Relaxed structures from a DFT study of CH3CH2I adsorbed on Rh(111) precovered with 1.3 hfac per nm²

They can include metastable forms and reference structures, such as a clean host or a free molecule. Learned potentials proposed many of the starting structures, and made any amorphous part.

A slab (C12F12H7IO4Rh100), relaxed in rev-vdW-DF2 with the first 50 atoms held:
136
Lattice="13.4753 0 0 -6.7377 11.67 0 0 0 25" pbc="T T F"
Rh 0 1.556 6
Rh 2.695 1.556 6
Rh 5.39 1.556 6
Rh 8.085 1.556 6
Rh 10.78 1.556 6
Rh -1.347 3.89 6
Rh 1.348 3.89 6
Rh 4.043 3.89 6
Rh 6.738 3.89 6
Rh 9.433 3.89 6
Rh -2.695 6.224 6
Rh 0 6.224 6
Rh 2.695 6.224 6
Rh 5.39 6.224 6
Rh 8.085 6.224 6
Rh -4.043 8.558 6
Rh -1.347 8.558 6
Rh 1.348 8.558 6
Rh 4.043 8.558 6
Rh 6.738 8.558 6
Rh -5.39 10.892 6
Rh -2.695 10.892 6
Rh 0 10.892 6
Rh 2.695 10.892 6
Rh 5.39 10.892 6
Rh 1.348 0.778 8.2
Rh 4.043 0.778 8.2
Rh 6.738 0.778 8.2
Rh 9.433 0.778 8.2
Rh 12.128 0.778 8.2
Rh 0 3.112 8.2
Rh 2.695 3.112 8.2
Rh 5.39 3.112 8.2
Rh 8.085 3.112 8.2
Rh 10.78 3.112 8.2
Rh -1.347 5.446 8.2
Rh 1.348 5.446 8.2
Rh 4.043 5.446 8.2
Rh 6.738 5.446 8.2
Rh 9.433 5.446 8.2
Rh -2.695 7.78 8.2
Rh 0 7.78 8.2
Rh 2.695 7.78 8.2
Rh 5.39 7.78 8.2
Rh 8.085 7.78 8.2
Rh -4.043 10.114 8.2
Rh -1.347 10.114 8.2
Rh 1.348 10.114 8.2
Rh 4.043 10.114 8.2
Rh 6.738 10.114 8.2
Rh 1.353 2.334 10.334
Rh 2.695 4.673 10.348
Rh 10.773 4.665 10.349
Rh 5.394 0.001 10.356
Rh 8.091 0.033 10.398
Rh 10.796 0.003 10.426
Rh -1.335 2.318 10.375
Rh 4.022 2.317 10.396
Rh 6.743 2.329 10.375
Rh 9.435 2.331 10.368
Rh -0.034 4.657 10.398
Rh 5.403 4.656 10.379
Rh 8.067 4.656 10.369
Rh -1.337 6.993 10.376
Rh 1.344 7.002 10.363
Rh 4.033 6.997 10.375
Rh 6.732 7.015 10.386
Rh 9.429 6.995 10.355
Rh -2.696 9.33 10.351
Rh 0.006 9.344 10.351
Rh 5.389 9.343 10.369
Rh 8.065 9.325 10.372
Rh 2.699 9.352 10.355
Rh -4.045 11.659 10.35
Rh 6.737 11.657 10.357
Rh 5.364 1.532 12.518
Rh 10.838 1.532 12.538
Rh 0.041 1.604 12.514
Rh 1.365 3.898 12.477
Rh 4.042 3.897 12.519
Rh 5.385 6.221 12.518
Rh 8.099 6.231 12.519
Rh -2.692 6.257 12.521
Rh -4.026 8.554 12.517
Rh -1.348 8.576 12.522
Rh 1.339 8.597 12.528
Rh 4.022 8.559 12.511
Rh -2.668 10.874 12.514
Rh 0.004 10.887 12.536
Rh 2.685 10.889 12.534
Rh 2.686 1.557 12.593
Rh -1.373 3.873 12.59
Rh 6.738 3.901 12.581
Rh 9.44 3.948 12.559
Rh -0.032 6.228 12.589
Rh 2.72 6.233 12.586
Rh 6.747 8.546 12.595
Rh -5.342 10.864 12.552
Rh 5.409 10.88 12.748
Rh 8.094 1.574 12.764
O 1.253 1.281 14.254
O 11.182 2.775 14.266
C 9.9 3.296 14.472
C -5.696 11.582 14.464
O 6.841 3.509 14.576
O 6.393 8.844 14.581
C 8.908 2.19 14.671
C 6.32 11.299 14.657
C 7.488 2.371 14.767
C 5.751 9.984 14.766
I 1.345 6.374 14.865
H 12.5 0.445 15.135
H 0.839 3.712 15.139
H 3.391 3.814 15.098
H 9.317 1.304 15.172
F 5.415 1.352 15.381
F -2.48 5.21 15.424
F 3.806 8.739 15.42
F -3.488 11.461 15.395
C 9.962 4.341 15.598
C -4.779 11.102 15.599
F 7.224 0.162 15.716
C 6.73 1.423 15.705
F 8.837 5.065 15.723
C 4.555 9.831 15.717
F 3.725 10.905 15.719
C 1.419 4.327 15.843
F -4.811 9.772 15.788
C 2.837 3.882 16.052
H 2.821 2.864 16.48
H 3.393 4.537 16.738
F 1.575 0.019 16.773
F 10.181 3.718 16.792
H 0.846 4.515 16.76
F 6.8 1.895 16.974
F 5.005 9.67 16.983

A slab (C12F12H7IO4Rh100), relaxed in rev-vdW-DF2 with the first 50 atoms held:
136
Lattice="13.4753 0 0 -6.7377 11.67 0 0 0 25" pbc="T T F"
Rh 0 1.556 6
Rh 2.695 1.556 6
Rh 5.39 1.556 6
Rh 8.085 1.556 6
Rh 10.78 1.556 6
Rh -1.347 3.89 6
Rh 1.348 3.89 6
Rh 4.043 3.89 6
Rh 6.738 3.89 6
Rh 9.433 3.89 6
Rh -2.695 6.224 6
Rh 0 6.224 6
Rh 2.695 6.224 6
Rh 5.39 6.224 6
Rh 8.085 6.224 6
Rh -4.043 8.558 6
Rh -1.347 8.558 6
Rh 1.348 8.558 6
Rh 4.043 8.558 6
Rh 6.738 8.558 6
Rh -5.39 10.892 6
Rh -2.695 10.892 6
Rh 0 10.892 6
Rh 2.695 10.892 6
Rh 5.39 10.892 6
Rh 1.348 0.778 8.2
Rh 4.043 0.778 8.2
Rh 6.738 0.778 8.2
Rh 9.433 0.778 8.2
Rh 12.128 0.778 8.2
Rh 0 3.112 8.2
Rh 2.695 3.112 8.2
Rh 5.39 3.112 8.2
Rh 8.085 3.112 8.2
Rh 10.78 3.112 8.2
Rh -1.347 5.446 8.2
Rh 1.348 5.446 8.2
Rh 4.043 5.446 8.2
Rh 6.738 5.446 8.2
Rh 9.433 5.446 8.2
Rh -2.695 7.78 8.2
Rh 0 7.78 8.2
Rh 2.695 7.78 8.2
Rh 5.39 7.78 8.2
Rh 8.085 7.78 8.2
Rh -4.043 10.114 8.2
Rh -1.347 10.114 8.2
Rh 1.348 10.114 8.2
Rh 4.043 10.114 8.2
Rh 6.738 10.114 8.2
Rh 1.345 2.335 10.34
Rh 6.735 2.333 10.35
Rh 2.698 4.676 10.344
Rh 5.393 4.672 10.348
Rh 8.097 0.003 10.351
Rh 10.809 0.022 10.437
Rh 13.473 0.001 10.364
Rh -1.35 2.342 10.436
Rh 4.012 2.318 10.391
Rh 9.441 2.337 10.376
Rh -0.014 4.672 10.359
Rh 8.094 4.663 10.368
Rh 10.771 4.662 10.373
Rh -1.352 6.984 10.393
Rh 1.346 7.004 10.365
Rh 4.04 7.01 10.368
Rh 6.742 7.021 10.388
Rh 9.436 6.993 10.362
Rh -2.702 9.326 10.356
Rh -0.004 9.329 10.35
Rh 8.067 9.327 10.377
Rh 2.705 9.35 10.351
Rh 5.393 9.353 10.371
Rh -4.049 11.66 10.352
Rh -1.352 11.666 10.352
Rh 5.372 1.55 12.517
Rh 8.033 1.524 12.505
Rh 0.027 1.625 12.538
Rh 1.384 3.91 12.47
Rh 4.06 3.894 12.522
Rh 6.704 3.885 12.514
Rh 5.395 6.213 12.518
Rh 8.072 6.226 12.511
Rh -4.021 8.549 12.523
Rh -1.358 8.57 12.526
Rh 1.352 8.613 12.522
Rh 4.032 8.573 12.508
Rh -2.667 10.885 12.516
Rh -0.003 10.885 12.519
Rh 2.682 10.901 12.531
Rh 2.688 1.562 12.594
Rh 10.781 1.594 12.615
Rh -1.292 3.941 12.565
Rh 2.75 6.236 12.569
Rh 0.023 6.268 12.565
Rh 6.746 8.555 12.596
Rh -5.338 10.873 12.56
Rh 9.343 3.878 12.674
Rh -2.708 6.219 12.662
Rh 5.412 10.904 12.752
O 1.267 1.305 14.255
O -1.331 4.613 14.509
C -5.68 11.608 14.47
O 10.612 2.177 14.597
C -2.482 5.303 14.618
O 6.422 8.872 14.582
C 9.645 3.07 14.717
C 9.744 4.516 14.67
C 6.336 11.326 14.663
C 5.77 10.009 14.764
I 1.576 6.388 14.889
H 12.508 0.469 15.139
H 0.99 3.748 15.093
H 3.545 3.774 15.146
H 8.889 5.045 15.099
F 8.09 1.293 15.227
F 3.845 8.739 15.413
F -3.469 11.547 15.406
F -1.462 7.307 15.532
C 8.479 2.546 15.583
F 7.375 3.336 15.555
C -4.752 11.138 15.601
C -2.434 6.382 15.718
C 4.567 9.855 15.706
F 3.723 10.908 15.683
C 1.564 4.338 15.821
F -3.608 7.045 15.832
F -4.737 9.806 15.765
C 2.959 3.849 16.081
H 2.893 2.829 16.497
H 0.956 4.524 16.716
F 1.582 0.021 16.783
H 3.506 4.481 16.794
F 8.89 2.479 16.87
F -2.182 5.795 16.923
F 5.009 9.712 16.979

A slab (C12F12H7IO4Rh100), relaxed in rev-vdW-DF2 with the first 50 atoms held:
136
Lattice="13.4753 0 0 -6.7377 11.67 0 0 0 25" pbc="T T F"
Rh 0 1.556 6
Rh 2.695 1.556 6
Rh 5.39 1.556 6
Rh 8.085 1.556 6
Rh 10.78 1.556 6
Rh -1.347 3.89 6
Rh 1.348 3.89 6
Rh 4.043 3.89 6
Rh 6.738 3.89 6
Rh 9.433 3.89 6
Rh -2.695 6.224 6
Rh 0 6.224 6
Rh 2.695 6.224 6
Rh 5.39 6.224 6
Rh 8.085 6.224 6
Rh -4.043 8.558 6
Rh -1.347 8.558 6
Rh 1.348 8.558 6
Rh 4.043 8.558 6
Rh 6.738 8.558 6
Rh -5.39 10.892 6
Rh -2.695 10.892 6
Rh 0 10.892 6
Rh 2.695 10.892 6
Rh 5.39 10.892 6
Rh 1.348 0.778 8.2
Rh 4.043 0.778 8.2
Rh 6.738 0.778 8.2
Rh 9.433 0.778 8.2
Rh 12.128 0.778 8.2
Rh 0 3.112 8.2
Rh 2.695 3.112 8.2
Rh 5.39 3.112 8.2
Rh 8.085 3.112 8.2
Rh 10.78 3.112 8.2
Rh -1.347 5.446 8.2
Rh 1.348 5.446 8.2
Rh 4.043 5.446 8.2
Rh 6.738 5.446 8.2
Rh 9.433 5.446 8.2
Rh -2.695 7.78 8.2
Rh 0 7.78 8.2
Rh 2.695 7.78 8.2
Rh 5.39 7.78 8.2
Rh 8.085 7.78 8.2
Rh -4.043 10.114 8.2
Rh -1.347 10.114 8.2
Rh 1.348 10.114 8.2
Rh 4.043 10.114 8.2
Rh 6.738 10.114 8.2
Rh 1.349 2.331 10.347
Rh 10.777 4.661 10.35
Rh -2.692 9.343 10.346
Rh 2.699 9.338 10.345
Rh 5.366 0.005 10.41
Rh 8.078 0.004 10.362
Rh 4.059 2.323 10.382
Rh 6.74 2.322 10.372
Rh 9.406 2.317 10.395
Rh 12.116 2.323 10.357
Rh 0 4.672 10.354
Rh 2.698 4.672 10.352
Rh 5.399 4.668 10.353
Rh 8.088 4.675 10.356
Rh -4.041 7.023 10.387
Rh -1.329 6.996 10.38
Rh 1.349 7.031 10.408
Rh 4.038 6.997 10.371
Rh 6.736 7.029 10.394
Rh -0.001 9.343 10.35
Rh 5.398 9.33 10.369
Rh 8.078 9.338 10.363
Rh -4.048 11.668 10.351
Rh 4.033 11.655 10.414
Rh 6.715 11.654 10.367
Rh 0.005 1.57 12.519
Rh 2.69 1.578 12.51
Rh 10.786 1.574 12.526
Rh 1.343 3.847 12.494
Rh -1.354 3.881 12.527
Rh 4.053 3.893 12.516
Rh 6.753 3.918 12.511
Rh 9.446 3.893 12.533
Rh -2.689 6.186 12.524
Rh 5.405 6.206 12.527
Rh 8.103 6.218 12.525
Rh -3.978 8.517 12.541
Rh -1.334 8.527 12.505
Rh 4.07 8.522 12.498
Rh 2.748 10.861 12.537
Rh 5.379 1.552 12.589
Rh -0.016 6.207 12.596
Rh 2.734 6.207 12.576
Rh 1.368 8.608 12.594
Rh -5.386 10.943 12.552
Rh -2.714 10.857 12.584
Rh -0.028 10.869 12.555
Rh 5.41 10.906 12.587
Rh 8.088 1.55 12.758
Rh 6.769 8.562 12.763
O -3.643 9.784 14.25
O 1.824 9.961 14.263
C -4.926 10.295 14.464
C 0.747 10.826 14.478
O 5.801 1.72 14.573
O 5.479 10.459 14.573
C 7.966 0.563 14.674
C 7.572 9.178 14.671
C 7.112 1.715 14.761
C 6.148 9.336 14.768
I 1.422 6.281 14.874
H 3.818 4.064 14.984
H 8.943 0.639 15.169
H 1.323 3.573 15.151
H 7.998 8.298 15.17
F 2.854 0.592 15.372
F 6.995 4.037 15.362
F 4.094 8.29 15.415
F -0.551 8.996 15.357
C -0.125 10.268 15.614
C -4.87 11.35 15.581
F 0.713 0.365 15.726
C 7.565 2.848 15.694
F 8.906 3.025 15.718
F 5.919 7.116 15.708
C 5.413 8.375 15.713
C 1.831 4.274 15.831
F -1.207 11.014 15.873
C 3.31 4.053 15.969
H 3.482 3.049 16.396
H 3.794 4.797 16.617
H 1.283 4.369 16.777
F 0.609 10.198 16.761
F -4.604 10.753 16.773
F 7.171 2.567 16.962
F 5.503 8.837 16.985
